With MACE-MPA-0+D3(BJ) (machine-learned potential), we obtain for rhombohedral ordered In$_{0.4}$Ga$_{0.6}$P$_{0.6}$As$_{0.4}$ [R3m, no. 160] (+0.5% biaxial strain in the (11-20) plane) (remark: without LO-TO splitting) a highest-frequency Γ mode without LO–TO splitting of 360 1/cm. With HSE06, we obtain for trigonal BiLaO$_{2}$S [P3m1, no. 156] a calculated minimum direct energy gap of 3.855 eV. With rev-vdW-DF2, we obtain for hexagonal AlPdZr [P6$_{3}$/mmc, no. 194] (on the lattice of ZrNiAl) an average DOS within approximately ±0.2 eV of the Fermi level of 0.428 states/eV per atom. Calculations on orthorhombic Al$_{4}$InNAs$_{4}$ [Imm2, no. 44] with PBEsol yield a min. optical phonon freq. at Γ (imag. as negative) of 44.02 1/cm. With PBEsol, we obtain for tetragonal ZnCu$_{2}$I$_{4}$ [I-42m, no. 121] (-1% uniaxial strain along [100]) an atomic volume of 30 Å3/atom. Calculations on rhombohedral IrRbSe$_{2}$ [R-3m, no. 166] with RS-DDH yield a calculated VBM–CBM gap of 1.7 eV. With PBEsol+SOC, we obtain for rhombohedral ZnPdY$_{2}$O$_{6}$ [R-3, no. 148] a hole conductivity effective mass (directional harmonic mean) of 1.649 m_0. Calculations on FrYO2 [P63/mmc] with PBEsol yield a hole conductivity effective mass (directional harmonic mean) of 0.799 m_0, a VRH shear modulus G of 42.14 GPa, a modulus of elasticity (Hill average) of 108.8 GPa, a C11 of 191.1 GPa and a C12 of 59.25 GPa.